We ran r2SCAN on an O atom (bonded to 1 Ga and 3 Zn at 1.85 to 2.04 Å) in amorphous Ga-Zn oxide (Ga:Zn = 1:1) (defect-free, quenched sample 6) (remark: such values missed their lab check; a learned potential made the glass) and found that its C_Q(¹⁷O) is -1.83 MHz and its asymmetry parameter η of the electric field gradient tensor is 0.79. We ran r2SCAN on an O atom (bonded to 3 In; 2.82 Å from the defect) at an O vacancy holding two H (charge +2; as one H on metal and a hydroxyl; the missing O was bonded to 2 In and 2 Zn; nearest metals Zn at 2.2 Å, In at 2.2 Å, Zn at 2.3 Å, In at 2.6 Å and In at 2.9 Å) in amorphous In-Zn oxide (In:Zn = 2:1) (remark: such values missed their lab check; a learned potential made the glass; includes a lasting rearrangement of the glass) and found that its C_Q(¹⁷O) is 5.53 MHz and its asymmetry parameter η of the electric field gradient tensor is 0.27. When an O atom (bonded to 2 In and 2 Zn; 2.53 Å from the defect) at an O vacancy holding one H (charge -1; as H on metal; the missing O was bonded to 1 In, 1 Ga and 2 Zn; nearest metals Ga at 1.8 Å, Zn at 1.8 Å, In at 2.4 Å, Zn at 2.4 Å and Ga at 2.6 Å) in amorphous indium gallium zinc oxide with an atomic ratio of In:Ga:Zn = 3:2:1 is calculated with r2SCAN (remark: such values missed their lab check; a learned potential made the glass; it may ionize in a larger cell; metals trap two of the electrons, and in HSE06 such forms are almost never as stable as charge +1), the C_Q(¹⁷O) is 2.24 MHz and the asymmetry parameter η of the electric field gradient tensor is 0.79. We ran LAK on r²SCAN geometries on an O atom (bonded to 1 In and 3 Zn; 3.29 Å from the defect) at an O vacancy holding one H (charge +1; as H on metal; the missing O was bonded to 4 In; nearest metals In at 2.1 Å, In at 2.2 Å, In at 2.4 Å, In at 2.7 Å and Zn at 3.0 Å) in amorphous indium gallium zinc oxide with an atomic ratio of In:Ga:Zn = 2:1:3 (remark: such values missed their lab check; a learned potential made the glass) and found that its C_Q(¹⁷O) is -3.69 MHz. When an O atom (bonded to 4 Zn; 2.90 Å from the defect) at interstitial H (charge -1; as a hydroxyl; nearest metals Zn at 2.2 Å, Zn at 2.3 Å, Zn at 2.3 Å, Zn at 2.4 Å and Zn at 2.5 Å) in amorphous Ga-Zn-O with Ga:Zn = 1:5 is calculated with r2SCAN (remark: such values missed their lab check; a learned potential made the glass; it may ionize in a larger cell; metals trap two of the electrons, and in HSE06 such forms are almost never as stable as charge +1), the C_Q(¹⁷O) is 3.06 MHz and the asymmetry parameter η of the electric field gradient tensor is 0.81. We ran LAK on r²SCAN geometries on an O atom (bonded to 2 Ga and 1 Zn; 3.58 Å from the defect) at an O vacancy holding two H (charge 0; as two H on metals; the missing O was bonded to 3 Ga and 1 Zn; nearest metals Ga at 1.7 Å, Ga at 2.0 Å, Ga at 2.4 Å, Zn at 2.7 Å and Ga at 3.5 Å) in amorphous In-Ga-Zn oxide (In:Ga:Zn = 1:4:1) (remark: such values missed their lab check; a learned potential made the glass) and found that its C_Q(¹⁷O) is -4.20 MHz. When an O atom (bonded to 1 In, 1 Ga and 2 Zn; 3.72 Å from the defect) at an O vacancy holding one H (charge -1; as H on metal; the missing O was bonded to 1 Ga and 2 Zn; nearest metals Zn at 1.2 Å, Zn at 1.8 Å, Ga at 1.9 Å, Zn at 3.3 Å and Ga at 3.8 Å) in amorphous InGaZnO4 of low density (5.53 g/cm³) is calculated with HSE06 on r²SCAN geometries (remark: such values missed their lab check; a learned potential made the glass; it may ionize in a larger cell; metals trap two of the electrons, and in HSE06 such forms are almost never as stable as charge +1), the C_Q(¹⁷O) is -3.12 MHz. When an O atom (bonded to 3 In and 1 Zn; to 2 In and 1 Zn without the defect; 3.25 Å from the defect) at an O vacancy (charge +2; the missing O was bonded to 3 In and 1 Zn; nearest metals Zn at 1.3 Å, In at 2.3 Å, In at 2.4 Å, In at 2.9 Å and Zn at 3.2 Å) in amorphous In-Zn oxide (In:Zn = 5:1) is calculated with LAK on r²SCAN geometries (remark: such values missed their lab check; a learned potential made the glass; includes a lasting rearrangement of the glass), the C_Q(¹⁷O) is -3.23 MHz. We ran LAK on r²SCAN geometries on an O atom (bonded to 1 In and 2 Ga; 3.21 Å from the defect) at an O vacancy (charge 0; the missing O was bonded to 3 In; nearest metals In at 1.6 Å, In at 2.2 Å, In at 2.6 Å, In at 2.8 Å and Ga at 3.0 Å) in amorphous In-Ga-O with In:Ga = 3:1 (remark: such values missed their lab check; a learned potential made the glass) and found that its C_Q(¹⁷O) is 4.79 MHz. We ran r2SCAN on an O atom (bonded to 3 Ga; 2.85 Å from the defect) at an O vacancy with one H 2.8 Å away (charge -1; as H on metal; the missing O was bonded to 3 Ga; the metals nearest to the vacant site are Ga at 1.5 Å, Ga at 1.7 Å, Ga at 2.2 Å, Ga at 3.2 Å and Ga at 3.3 Å) in amorphous In-Ga-O with In:Ga = 1:5 (remark: such values missed their lab check; a learned potential made the glass; metals trap two of the electrons, and in HSE06 such forms are almost never as stable as charge +1) and found that its C_Q(¹⁷O) is 3.14 MHz and its asymmetry parameter η of the electric field gradient tensor is 0.22. We ran r2SCAN on an O atom (bonded to 1 In and 2 Ga at 1.84 to 2.13 Å) in amorphous indium gallium zinc oxide with an atomic ratio of In:Ga:Zn = 2:3:1 (defect-free, quenched sample 5) (remark: such values missed their lab check; a learned potential made the glass) and found that its C_Q(¹⁷O) is 4.62 MHz and its asymmetry parameter η of the electric field gradient tensor is 0.68. We ran r2SCAN on an O atom (bonded to 2 Ga and 2 Zn; 3.65 Å from the defect) at interstitial H (charge -1; as a hydroxyl; nearest metals Zn at 2.4 Å, Zn at 2.4 Å, Zn at 2.4 Å, Zn at 2.7 Å and Ga at 2.9 Å) in amorphous Ga-Zn oxide (Ga:Zn = 1:2) (remark: such values missed their lab check; a learned potential made the glass; it may ionize in a larger cell; metals trap two of the electrons, and in HSE06 such forms are almost never as stable as charge +1; includes a lasting rearrangement of the glass) and found that its C_Q(¹⁷O) is 2.74 MHz and its asymmetry parameter η of the electric field gradient tensor is 0.15. We ran LAK on r²SCAN geometries on an O atom (bonded to 1 Ga and 2 Zn; to 2 Ga and 2 Zn without the defect; 3.21 Å from the defect) at interstitial H (charge +1; as a hydroxyl; nearest metals Ga at 2.3 Å, Ga at 2.5 Å, Zn at 2.6 Å, Ga at 2.6 Å and Zn at 3.1 Å) in amorphous Ga-Zn-O with Ga:Zn = 5:1 (remark: such values missed their lab check; a learned potential made the glass) and found that its C_Q(¹⁷O) is 4.63 MHz. When an O atom (bonded to 3 Ga; 3.56 Å from the defect) at interstitial H (charge +1; as a hydroxyl; nearest metals Ga at 2.3 Å, Ga at 2.6 Å, Ga at 2.7 Å, Ga at 2.7 Å and Ga at 2.9 Å) in Ga2O3 in the amorphous phase is calculated with r2SCAN (remark: such values missed their lab check; a learned potential made the glass), the C_Q(¹⁷O) is 4.45 MHz and the asymmetry parameter η of the electric field gradient tensor is 0.36. When an O atom (bonded to 1 Ga and 2 Zn; 3.18 Å from the defect) at an O vacancy holding two H (charge +2; as one H on metal and a hydroxyl; the missing O was bonded to 2 Ga and 1 Zn; nearest metals Zn at 1.7 Å, Ga at 1.8 Å, Ga at 3.1 Å, Ga at 3.3 Å and Ga at 3.3 Å) in amorphous Ga-Zn oxide (Ga:Zn = 2:1) is calculated with HSE06 on r²SCAN geometries (remark: such values missed their lab check; a learned potential made the glass; includes a lasting rearrangement of the glass), the C_Q(¹⁷O) is -3.70 MHz. When an O atom (bonded to 3 Ga; 3.26 Å from the defect) at interstitial H (charge -1; as a hydroxyl; nearest metals Ga at 2.4 Å, Ga at 2.5 Å, In at 3.1 Å, Ga at 3.3 Å and Ga at 3.3 Å) in amorphous In-Ga-Zn oxide (In:Ga:Zn = 1:2:1) is calculated with r2SCAN (remark: such values missed their lab check; a learned potential made the glass; metals trap two of the electrons, and in HSE06 such forms are almost never as stable as charge +1; includes a lasting rearrangement of the glass), the C_Q(¹⁷O) is 5.91 MHz and the asymmetry parameter η of the electric field gradient tensor is 0.46. When an O atom (bonded to 2 Ga and 1 Zn; 3.81 Å from the defect) at an O vacancy (charge +2; the missing O was bonded to 4 Zn; nearest metals Zn at 2.4 Å, Zn at 2.8 Å, Zn at 3.0 Å, Zn at 3.1 Å and Ga at 3.6 Å) in amorphous In-Ga-Zn oxide (In:Ga:Zn = 1:3:6) is calculated with LAK on r²SCAN geometries (remark: such values missed their lab check; a learned potential made the glass; includes a lasting rearrangement of the glass), the C_Q(¹⁷O) is 4.78 MHz. We ran HSE06 on r²SCAN geometries on an O atom (bonded to 1 In and 2 Ga; 2.85 Å from the defect) at interstitial H (charge -1; as H on metal; nearest metals Ga at 1.5 Å, Ga at 2.8 Å, Ga at 3.0 Å, Ga at 3.3 Å and In at 3.4 Å) in amorphous In-Ga-O with In:Ga = 1:2 (remark: such values missed their lab check; a learned potential made the glass; usually not the lowest form at this charge) and found that its C_Q(¹⁷O) is 5.16 MHz. We ran HSE06 on r²SCAN geometries on an O atom (bonded to 2 In and 2 Zn at 1.96 to 2.16 Å) in amorphous In-Zn-O with In:Zn = 1:2 (defect-free, quenched sample 4) (remark: such values missed their lab check; a learned potential made the glass) and found that its C_Q(¹⁷O) is 0.74 MHz. When an O atom (bonded to 4 Zn; 2.47 Å from the defect) at an O vacancy with one H 2.2 Å away (charge -1; as H on metal; the missing O was bonded to 4 Zn; the metals nearest to the vacant site are Zn at 1.6 Å, Zn at 1.6 Å, Zn at 1.9 Å, Zn at 2.3 Å and Zn at 3.4 Å) in amorphous In-Zn-O with In:Zn = 1:5 is calculated with LAK on r²SCAN geometries (remark: such values missed their lab check; a learned potential made the glass; it may ionize in a larger cell; metals trap two of the electrons, and in HSE06 such forms are almost never as stable as charge +1), the C_Q(¹⁷O) is 1.75 MHz. We ran r2SCAN on an O atom (bonded to 3 In and 1 Ga at 1.97 to 2.32 Å) in amorphous In-Ga oxide (In:Ga = 2:1) (defect-free, quenched sample 5) (remark: such values missed their lab check; a learned potential made the glass) and found that its C_Q(¹⁷O) is 1.64 MHz and its asymmetry parameter η of the electric field gradient tensor is 0.48. We ran r2SCAN on an O atom (bonded to 1 In and 2 Zn at 1.87 to 2.04 Å) in amorphous In-Zn-O with In:Zn = 1:1 (defect-free, quenched sample 7) (remark: such values missed their lab check; a learned potential made the glass) and found that its C_Q(¹⁷O) is 3.49 MHz and its asymmetry parameter η of the electric field gradient tensor is 0.76. When an O atom (bonded to 4 In at 2.09 to 2.35 Å) in amorphous In-Ga-Zn oxide (In:Ga:Zn = 5:1:6) (defect-free, quenched sample 6) is calculated with r2SCAN (remark: such values missed their lab check; a learned potential made the glass), the C_Q(¹⁷O) is 3.14 MHz and the asymmetry parameter η of the electric field gradient tensor is 0.64. We ran r2SCAN on an O atom (bonded to 1 In and 2 Ga; 3.19 Å from the defect) at interstitial H (charge -1; as H on metal; nearest metals Ga at 1.7 Å, In at 1.8 Å, Ga at 2.7 Å, In at 3.1 Å and Ga at 3.3 Å) in amorphous In-Ga-O with In:Ga = 1:1 (remark: such values missed their lab check; a learned potential made the glass; usually not the lowest form at this charge; includes a lasting rearrangement of the glass) and found that its C_Q(¹⁷O) is 5.67 MHz and its asymmetry parameter η of the electric field gradient tensor is 0.16.